Calculated properties

PBEsol+DMFT gives the (010) surface of LaCrOSe2 [C2/m] (5.8 Å film) a largest paramagnetic-state d-shell local moment at long times of 4.135 μB and a max. instantaneous d moment of 4.235 μB.
optB88-vdW gives C at the N position (C(N)) (site 4 of 4) in HfZr₇N₈ [C2/m, no. 12] (on 1 of 24 sublattice sites) an electronic DOS in a window of about ±0.4 eV centered on the Fermi energy of 0.323 states/eV per atom.
optB88-vdW predicts that a neutral B interstitial defect (Bᵢ) in Y₂Ir₄GeSi₃ [P-4m2, no. 115] (30-atom supercell) has an electronic DOS in a window of about ±0.4 eV centered on the Fermi energy of 0.400 states/eV per atom.
WC predicts that Y₃Se₂S₂ [C2/m, no. 12] has an electronic DOS in a window of about ±0.2 eV centered on the Fermi energy of 0.254 states/eV per atom.
DFT-r2SCAN gives the (110) surface of BaScZn2 [P4/mmm] (7.5 Å film) an electronic DOS in a window of about ±0.2 eV centered on the Fermi energy of 0.945 states/eV per atom.
r2SCAN+D3(BJ) gives a 2D sheet of ZrSHBr [R3m, no. 160] (4-layer stack) (remark: doubtful: the gap is so narrow that the bands may be crossed or inverted) a computed Eg of 0.02 eV.
DFT-r2SCAN gives a neutral H interstitial defect (Hᵢ) in TiV₂Cr [P4/mmm, no. 123] (32-atom supercell) an electronic DOS in a window of about ±0.4 eV centered on the Fermi energy of 1.289 states/eV per atom.
r2SCAN+D3(BJ) predicts that a 2D sheet of TiSnPtS₆ [R3, no. 146] (3-layer stack) has a harmonic mean of the directional hole effective masses of 4.067 m₀.